Computed values

GGA-PBEsol gives NbMoN2 (space group P-3m1) (-1% uniaxial strain along [0001]) a density of electronic states g(E) within roughly 0.2 eV on either side of the Fermi level of 0.378 states/eV per atom, an E(ε) − E(0) of 2.499 meV atom⁻¹ and a uniaxial stress σ (positive in tension) of -7.420 GPa.
BLYP predicts that TiPtSi2 (space group P4/mmm) (on the lattice of TiNiSi2) has a density of electronic states g(E) within roughly 0.2 eV on either side of the Fermi level of 0.590 states/eV per atom and a mean carrier speed at the Fermi energy of 4.229 10⁵ m/s.
GGA-PBE gives Si<sub>5</sub>C<sub>3</sub>Ge<sub>2</sub> (space group I-4m2) (pressurized to 1.5 GPa) (remark: doubtful: the k-mesh, or the interpolation on it, may be too coarse) a density of electronic states g(E) within roughly 0.2 eV on either side of the Fermi level of 0.161 states/eV per atom.
GGA-PBEsol gives TaVC (space group P-3m1) (keeping the TaNbC lattice) a density of electronic states g(E) within roughly 0.2 eV on either side of the Fermi level of 0.441 states/eV per atom.
LAK gives TaNbCN (space group P4/mmm) (under biaxial strain of +2.4% in the (100) plane) a density of electronic states g(E) within roughly 0.2 eV on either side of the Fermi level of 0.384 states/eV per atom and a mean carrier speed at the Fermi energy of 8.656 10⁵ m/s.
DFT-LDA gives AuZr2 (space group I4/mmm) (on the lattice of CuZr2) (remark: doubtful) a density of electronic states g(E) within roughly 0.2 eV on either side of the Fermi level of 0.512 states/eV per atom.
DFT-LDA predicts that In<sub>2</sub>GaP<sub>2</sub>Bi (space group P3m1) has a density of electronic states g(E) within roughly 0.2 eV on either side of the Fermi level of 0.050 states/eV per atom, a Hill shear modulus of 30.04 GPa, a Young's modulus (Voigt–Reuss–Hill average) of 77.40 GPa, an elastic stiffness constant C<sub>11</sub> of 108.0 GPa, an elastic stiffness constant C<sub>12</sub> of 42.19 GPa and an elastic stiffness constant C<sub>13</sub> of 33.18 GPa.
PW91 predicts that RhCo (space group R-3m) ([1-100] axis strained uniaxially by +2%) has a density of electronic states g(E) within roughly 0.2 eV on either side of the Fermi level of 1.468 states/eV per atom, a mean carrier speed at the Fermi energy of 3.618 10⁵ m/s, a spin polarization near E<sub>F</sub> of -24.78 % and a largest local spin magnetic moment μ<sub>spin</sub> of 1.790 Bohr magnetons.
PBE+D3(BJ) predicts that a 2D sheet of Sn<sub>2</sub>Se<sub>3</sub>Te (keeping the Pt<sub>2</sub>Se<sub>3</sub>Te lattice) has a density of electronic states g(E) within roughly 0.2 eV on either side of the Fermi level of 0.229 states/eV per atom.
DFT-LDA predicts that Sr<sub>2</sub>MoCrO<sub>6</sub> (space group P4/mmm) (biaxially strained by +2% in the (001) plane, cell otherwise fixed) (remark: not the ground state) has a density of electronic states g(E) within roughly 0.2 eV on either side of the Fermi level of 0.386 states/eV per atom, a spin polarization near E<sub>F</sub> of 28.20 %, a largest local spin magnetic moment μ<sub>spin</sub> of 2.135 Bohr magnetons and an average of the two in-plane principal stresses (tension taken as positive) of 8.639 GPa.
r²SCAN gives HgZnGaAs<sub>2</sub> (space group P2/m) a density of electronic states g(E) within roughly 0.2 eV on either side of the Fermi level of 0.335 states/eV per atom.
GGA-PBE predicts that Pb<sub>2</sub>TiRuO<sub>6</sub> (space group Pmm2) (remark: doubtful: the k-mesh, or the interpolation on it, may be too coarse) has a density of electronic states g(E) within roughly 0.2 eV on either side of the Fermi level of 0.366 states/eV per atom and a spin polarization near E<sub>F</sub> of 21.77 %.